First-principles data

Nb (niobium metal) in Im-3m, Nb vacancy at the energy maximum along the 1/2[1-11] slip on (110) by PBEsol on r²SCAN geometries (remark: not checked against measurements) => segregation energy at the site closest to the fault plane (negative = bound) -0.697 eV
GaN (gallium(III) nitride) in P63mc, Mg_Ga at the PSF on the (11-20) plane, with a shift of 1/2[1-101], charge -1 by PBEsol on r²SCAN geometries (remark: not checked against measurements) => segregation energy at the site closest to the fault plane (negative = bound) -0.136 eV
Ru (ruthenium metal) in P63/mmc, Pt substituting for Ru at the unstable stacking fault for 1/3[-12-10] slip on (10-10) by PBEsol on r²SCAN geometries (remark: not checked against measurements; the reference site may not be converged) => segregation energy at the site closest to the fault plane (negative = bound) -0.230 eV
RhAl (rhodium aluminide) in Pm-3m, Pt_Al at the (110) APB, with a shift of 1/2[1-11], after sliding sideways from the ideal structure by r²SCAN (remark: not checked against measurements; the reference site may not be converged) => segregation energy at the site closest to the fault plane (negative = bound) -0.256 eV
InP (indium(III) phosphide) in F-43m, arsenic on a phosphorus site at a coherent twin boundary (CTB) on (111), a rotation twin, charge 0 by PBEsol on rescaled r²SCAN geometries (VASP) (remark: not checked against measurements) => segregation energy at the site closest to the fault plane (negative = bound) 0.000 eV
SiC (silicon carbide) in P63mc, substitutional B on the Si site at the (6,2) double Shockley stacking fault on the (0001) plane, 4H polytype, Zhdanov numbers counted towards the Si face, charge -1 by HSE06 on r²SCAN geometries (VASP) (remark: not checked against measurements; uncertain by about 0.01 eV from the potential step across the fault) => segregation energy (on the site nearest the fault plane, negative if bound, from the bulk's hexagonal site, from the side of the polar fault on which the guest's energy is lower) 0.181 eV, segregation energy (on the lowest site near the fault, negative if bound, from the bulk's hexagonal site, from the side of the polar fault on which the guest's energy is lower) 0.051 eV
TaSi2(10-12) slab with one As atom substituted at the Ta site 1.2 Å below its Si-terminated surface by RPBE on rescaled rev-vdW-DF2 geometries (remark: the same calculation in rev-vdW-DF2 missed its lab check on pure metals; metastable, as the impurity lies lower away from the site; reference state: metastable, as a structure with a displaced host atom lies lower) => energy change on moving the impurity to this site from an equivalent site 4.2 Å below the surface -1.64 eV
substitutional In on one Si site 2.7 Å below the Si-terminated IrSi(011) surface, axes b < a < c by RPBE on rescaled rev-vdW-DF2 geometries (remark: the same calculation in rev-vdW-DF2 missed its lab check on pure metals; reference state: a whole plane shifted sideways, so it may depend on the slab's size) => energy change on moving the impurity to this site from an equivalent site 4.5 Å below the surface -0.17 eV